Computed values

| Crystal | System | Method | Remark | Result |
|---|---|---|---|---|
| 4H-CSi | Si_C-H_i complex, energetically preferred configuration in each charge state | HSE06 | not checked against measurements | hydrostatic strain-induced shift in formation energy for charge state q = +1 at ΔV/V = -1.5%, with E_F at the valence band maximum 344 meV; hydrostatic strain-induced shift in formation energy for charge state q = +1 at ΔV/V = +1.5%, with E_F at the valence band maximum -336 meV; change in defect formation energy at -2% biaxial strain in the (001) plane for charge state +1, with the Fermi level at the VBM 879 meV; change in defect formation energy at +2% biaxial strain in the (001) plane for charge state +1, with the Fermi level at the VBM -684 meV; ΔE_form (-1% strain, uniaxial stress ∥ [100], q = +1, E_F at VBM, most stable orientation) 220 meV; ΔE_form (+1% strain, uniaxial stress ∥ [100], q = +1, E_F at VBM, most stable orientation) -122 meV |
| beta-Ga2O3 | Mg_Ga-Ga_i complex, energetically preferred configuration in each charge state | HSE06 | not checked against measurements | hydrostatic strain-induced shift in formation energy for charge state q = +2 at ΔV/V = -1.5%, with E_F at the valence band maximum 193 meV; hydrostatic strain-induced shift in formation energy for charge state q = +2 at ΔV/V = +1.5%, with E_F at the valence band maximum -196 meV; change in defect formation energy at -2% biaxial strain in the (001) plane for charge state +2, with the Fermi level at the VBM 69 meV; change in defect formation energy at +2% biaxial strain in the (001) plane for charge state +2, with the Fermi level at the VBM -7 meV; formation energy change ΔE_form at the VBM for defect charge +2 (uniaxial stress ∥ [100], -1% strain) 51 meV; formation energy change ΔE_form at the VBM for defect charge +2 (uniaxial stress ∥ [100], +1% strain) -57 meV |